crystal & theory & remark & electronic reaction energy [eV] & reaction free energy with each gas at 1 bar (200 °C) [eV] & reaction free energy with each gas at 1 bar (300 °C) [eV] & reaction free energy with each gas at 1 bar (400 °C) [eV] \\
\hline
reaction Mo(PhMe)2(g) + 6 CH3CH2OH(g) → Mo(s) + 6 CH3CHO(g) + 7 C2H4(g) & optB88-vdW//rev-vdW-DF2 & this method missed its lab check, putting depositions too far uphill & 6.20 & 0.22 & -0.84 & -1.90 \\